Computed values

At the r2SCAN ΔSCF on r2SCAN+rVV10 geometries level, a Br atom (in Br2Si; bonded to Si, and to Ru of the surface) of reacted SiBr4 (split into Br2Si (on O and Ru) and 2 × Br (on Ru)) on Ru(0001), with a quarter layer of O in hcp hollows (2×2) (coverage 0.99 per nm²) (remark: its lab check passed, but had no case like this; other products may be lower) shows a Br 3d5/2 BE (vs. E_F, one-point calibration to experiment) of 68.88 eV.
According to PBEsol ΔSCF on r2SCAN+rVV10 geometries, a Br atom (in Br2Hf; bonded to Hf, and to Hf of the surface; accepting an H bond from O) of the adsorbed product of the step O-H* + O-HfBr3* → (O)2HfBr2* + HBr (earlier: HfBr4 binds at O-H and loses Br as HBr) on hydroxylated monoclinic HfO2(-111) surface (2.3 terminal OH/nm², 2.3 bridging OH/nm²) (surface concentration Γ = 0.76 nm⁻²) (remark: its lab check passed, but had no case like this; the product may have lower forms) has an E_B(Br 3d5/2) (adsorbate-free surface E_vac = 0, calibrated to one experimental line) of 73.78 eV.